{"formula": "Sn2Si3", "sg": "I-4m2", "case": "B substituting for Si (site 1 of 3), 16.7% B", "xc": "hybrid DFT (HSE06)", "calculated occupied-unoccupied gap [eV]": 0.000}
{"formula": "InS", "sg": "Pnnm", "case": "substitutional Al impurity at the S site, 1/16 substitution", "xc": "DFT-PBEsol", "calculated occupied-unoccupied gap [eV]": 0.000}
{"formula": "rocksaline MgMoN2", "case": "substitutional Ni impurity at the Mo site, 1/8 substitution", "xc": "DFT-PBEsol", "calculated occupied-unoccupied gap [eV]": 0.000}
{"formula": "InGa3Te4", "sg": "P6_3mc", "xc": "vdW-DF3-opt1", "calculated occupied-unoccupied gap [eV]": 0.195}
{"formula": "Cu2ZnGeS3Te", "sg": "Cm", "case": "neutral Zn on the Te site, supercell size: 32 atoms", "xc": "DFT (LDA)", "calculated occupied-unoccupied gap [eV]": 0.039}
{"formula": "L12 Pd3Sn", "sg": "Pm-3m", "case": "substitutional Ca impurity at the Pd site, 1/24 substitution", "xc": "DFT-PBEsol", "calculated occupied-unoccupied gap [eV]": 0.000}
{"formula": "Sn2Ge3Se4Te", "sg": "Cm", "case": "neutral Se on the Sn site (next to 4 Se and 2 Te), supercell size: 30 atoms", "xc": "hybrid DFT (HSE06)", "calculated occupied-unoccupied gap [eV]": 0.136}
{"formula": "Bi3TeS2", "sg": "P-3m1", "case": "neutral S vacancy (6-fold site), 48-atom cell", "xc": "r2SCAN+D3(BJ)", "calculated occupied-unoccupied gap [eV]": 0.170}